Simulation summary

| formula | symmetry | system | method | remark | ionization energy [eV] | measured |
|---|---|---|---|---|---|---|
| Sr2CoN2 | I4/mmm | (101) surface, ending in Sr over N, from the bulk band edges | r²SCAN | - | 2.17 | - |
| (010)-oriented chromium orthoniobate surface | C2/m, no. 12 | CrNbO4-terminated, with CrNbO4 beneath, from the bulk band edges | HSE | - | 6.82 | - |
| Cu2HgSiTe2Se2 | C2 | (001) surface, ending in half a plane of Hg over Te, from the bulk band edges | HSE | - | 5.05 | - |
| Mo2NCl7 | P-1 | (10-1) surface, ending in half a plane of N over 2 Cl, 2 Cl, MoCl2, Mo, 2 Cl, Mo, MoCl2, 2 Cl, 2 Cl, 2 N, 2 Cl, 2 Cl, MoCl2 and Mo, from the bulk band edges | r2SCAN+U+rVV10 | - | 7.40 | - |
| (10-11)-oriented hexagonal elpasolite AlNaCs2F6 surface | - | terminated by 0.5 F (out of 3 F), with F beneath, from the bulk band edges | HSE | - | 8.79 | - |
| AsSe2 | C2 | (001) surface, ending in Se over AsSe, from the bulk band edges | r2SCAN+rVV10 | - | 5.19 | - |
| (001)-oriented ordered Sn0.25Ge0.75O2 surface | Immm, no. 71 | terminated by 2 O, with SnGe3O4 beneath, from the bulk band edges | HSE | - | 8.89 | - |
| (31-1)-oriented HfCu2Sr2S5 surface | C2/m, no. 12 | Cu-terminated, with SrS beneath, from the bulk band edges | HSE | - | 4.46 | - |
| (001)-oriented PtNd2BaO5 surface | P4/mbm, no. 127 | terminated by a half layer of O, with BaPt beneath, from the bulk band edges | HSE | 4f levels left out | 5.37 | - |
| (100)-oriented BiYCaSrO6 surface | P-1, no. 2 | O-terminated, with O, O and Ca2YBi beneath, from the bulk band edges | r²SCAN | - | 6.24 | - |
| MgVN2 | P2/c | (111) surface, ending in MgVN2 over MgVN2, from the bulk band edges | r²SCAN | - | 3.25 | - |
| PdSe2O5 | C2/c | (310) surface, ending in Se (out of SeO2) over 2 O, O, 2 O (out of SeO2) and Pd2Se2, from the bulk band edges | HSE | - | 6.39 | - |
| (01-12)-oriented sodium azide surface | R-3m, no. 166 | N-terminated, with NaN beneath, from the bulk band edges | r²SCAN | - | 5.47 | - |
| (0001)-oriented Bi2GeS4 surface | R-3m, no. 166 | S-terminated, with Bi beneath, from the bulk band edges | r2SCAN+rVV10 | - | 6.06 | - |
| BaFe2Se3 | Pm | (100) surface, ending in Se over Ba, from the bulk band edges | r2SCAN+rVV10 | - | 5.18 | - |
| (110)-oriented tetrabromophosphonium tribromide surface | Pnma, no. 62 | terminated by a half layer of Br, with a half layer of Br, Br, Br, a half layer of Br, a half layer of Br and P beneath, from the bulk band edges | HSE | - | 6.92 | - |
| BaMgF4 | Cmcm | (100) surface, ending in BaMgF4 over BaMgF4, from the bulk band edges | HSE | - | 8.33 | - |
| (11-20)-oriented yttrium cyanamide surface | R-3c, no. 167 | terminated by CN2 (out of CN4), with 2 N (out of CN4) and 2 C beneath, from the bulk band edges | r²SCAN | - | 7.28 | - |
| (100)-oriented HfRu2Si surface | Fm-3m, no. 225 | terminated by a half layer of Ru, with HfSi beneath, from the bulk band edges | HSE | - | 3.08 | - |
| (10-11)-oriented Cs3B12H12Cl surface | R-3m, no. 166 | terminated by a half layer of Cs2Cl, with H beneath, from the bulk band edges | HSE | - | 6.26 | - |
| (10-11)-oriented NiFeTi2Sb2 surface | R3m, no. 160 | Fe-terminated, with Ti beneath, from the bulk band edges | r²SCAN | - | 3.81 | - |
| (0001)-oriented 4H-tin(IV) selenide surface | P6_3mc, no. 186 | Se-terminated, with Sn beneath, from the bulk band edges | HSE | - | 6.43 | - |
| (101)-oriented stannite AZTS surface | - | S-terminated, with Sn beneath, from the bulk band edges | HSE | - | 6.48 | - |
| (21-30)-oriented 6H-zinc(II) sulfide surface | - | terminated by a half layer of ZnS, with ZnS beneath, from the bulk band edges | r²SCAN | - | 6.35 | ZnS (phase not stated): ionisation energy = 7.5 eV (photothreshold) |